{"formula": "gallium mononitride", "case": "Sn on the Ga site complexed with Fe on the Ga site, charge +1, spin 5/2, about Cs symmetry, nucleus: Ga with 4 N at 1.95 Å, 3.18 Å from the atom with the most spin", "xc": "PBEsol on HSE06 geometries", "remark": "the isotropic part lacks core polarization", "isotropic ⁶⁹Ga hyperfine coupling a [MHz]": 7.93, "axial ⁶⁹Ga hyperfine coupling b (A∥ = a + 2b) [MHz]": 1.49}